Computed values

With r2SCAN+U+rVV10, we obtain for WRb2I2Cl4 in I4/mmm, #139 a magnitude of the W spin magnetic moment with spin-orbit coupling of 1.22 μ_B.